Within DFT-PBE, Al$_{\mathrm{i}}^{0}$ in Al5 Ga1 N6 [Cm] (supercell size: 36 atoms) is found to have a total magnetic moment per cell of 1 Bohr magnetons and a highest spin magnetic moment among all atomic sites of 0.161 Bohr magnetons.
Within DFT-PBEsol, Va$_{\mathrm{Zn}}^{0}$ in S1 Zn1 [Imm2] (32-atom supercell at +0.75% (110) epitaxial strain) (remark: doubtful: the moment doesn't fit the electron count, so bands are partly filled on this k-mesh) is found to have a total magnetic moment per cell of 0.889 Bohr magnetons and a highest spin magnetic moment among all atomic sites of 0.088 Bohr magnetons.